Calculated properties

r2SCAN+SOC predicts that CrRuTaTi in P4mm, #99 has an orbital contribution to the Ru magnetic moment with spins oriented along the c axis of 0.005 μ_B.

r2SCAN+SOC predicts that Sc2CrGa3 in P63/mmc has an orbital contribution to the Cr magnetic moment with spins oriented along the c axis of -0.018 μ_B and a Cr orbital magnetic moment (spin quantization axis along a) of -0.015 μ_B.